HSE06-D3//r2SCAN+rVV10 gives SiH2 adsorbed on the clean, buckled-dimer Si(100)-p(2×2) surface (coverage 0.85 per nm², intact) (remark: the same calculation in r2SCAN+rVV10 missed its lab check) an adsorption energy (negative if bound) of -3.67 eV. BEEF-vdW on rescaled rev-vdW-DF2 geometries gives Cu in place of one Si atom in the top plane of the Mo/Si-terminated tetragonal MoSi2(110) surface (remark: the same calculation in rev-vdW-DF2 missed its lab check on pure metals; reference state: run without spin, though it may be magnetic) a seg. energy (ref. like site at depth 4.5 Å, negative favors this site) of -1.37 eV. transition-state theory on rev-vdW-DF2//r2SCAN+rVV10 gives the reaction [C6H4N3]* + MoO2Cl2 → Cl* + [C6H4N3]MoO2Cl* at a full inhibitor layer of benzotriazole (bound by benzotriazole → C6H4N3* + ½ H2; 5.0 per nm²), less one molecule per cell, on bare TiN(100) (1.78 nm² cell, gas at 10 Pa) (remark: not checked against measurements; an unconfirmed saddle; its electronic state is in doubt; with estimated vibrations) a base-10 logarithm of the unimolecular rate constant from the adsorbed state in s⁻¹ at 400 °C of -2.6. ωB97M-V//ωB97X-D3(BJ) predicts that gaseous Zn(CH2SiMe3)Cl (name: chloro(trimethylsilylmethyl)zinc) has a Zn 4s character of the excess-electron orbital in the relaxed anion of 48 %, a C 2p character of the excess-electron orbital in the relaxed anion of 13 %, a Cl 3p character of the excess-electron orbital in the relaxed anion of 7 %, a C 2s character of the excess-electron orbital in the relaxed anion of 4 %, a contribution from outside the free atoms' occupied shells to the extra electron's orbital in the optimised anion of 25 % and a r.m.s. radius of the attached electron's orbital in the geometry-optimised anion of 2.3 Å. r2SCAN predicts that a Ga atom (bonded to 5 O; 3.61 Å from the defect) at an O vacancy (charge +2; the missing O was bonded to 1 Ga and 2 Zn; nearest metals Zn at 2.2 Å, Zn at 2.4 Å, Ga at 2.5 Å, Ga at 2.7 Å and Ga at 2.7 Å) in a-InGaZnO4 obtained at a quenching rate of 270 K ps⁻¹ (remark: not checked against measurements; a learned potential made the glass; includes a lasting rearrangement of the glass; without the cell's charged background, about 0.2 eV higher per unit of positive charge; with the core hole its sign may differ) has an initial-state Ga 1s core-level shift (CLS) from the mean Ga binding energy in the defect-free film of 0.07 eV and a defect-induced initial-state shift in the Ga 1s binding energy of the same atom of 0.16 eV. r2SCAN gives an O atom (bonded to 1 Ga and 2 Zn; 2.78 Å from the defect) at interstitial H (charge +1; as a hydroxyl; nearest metals Zn at 2.4 Å, In at 2.6 Å, In at 2.7 Å, Zn at 2.8 Å and Ga at 2.9 Å) in amorphous In-Ga-Zn oxide (In:Ga:Zn = 2:2:1) (remark: not checked against measurements; a learned potential made the glass; without the cell's charged background, about 0.2 eV higher per unit of positive charge; with the core hole its sign may differ) an initial-state O 1s core-level shift (CLS) from the mean O binding energy in the defect-free film of -0.17 eV and a defect-induced initial-state shift in the O 1s binding energy of the same atom of 0.04 eV. HSE06 gives a pair made of a carbon vacancy and carbon-site oxygen (V(C)–O(C)) in 4H-CSi (4H polytype, charge +1, spin 1/2, on the hexagonal site of C and the quasi-cubic site of C, about Cs symmetry, nucleus: O with 3 Si at 1.84 to 1.85 Å, part of the defect, 3.71 Å from the atom with the most spin) an isotropic hyperfine parameter a for ¹⁷O of 4.20 MHz, a ¹⁷O dipolar hyperfine coupling T (A∥ = a_iso + 2T) of 0.30 MHz, a ¹⁷O quadrupole coupling constant of 6.37 MHz, a nuclear quadrupole coupling asymmetry η of 0.01, a local spin population from Voronoi analysis of -0.004 electrons and a p-projected spin magnetization within the atom's PAW sphere of -0.002 electrons. PBE0-D3(BJ)//ωB97X-D3(BJ) gives the gas-phase ion-pair formation e⁻ + WCl4(OH) → WCl4⁺ + OH⁻ + e⁻ (remark: not checked against measurements) a thermodynamic threshold (T = 0 K) of 9.97 eV.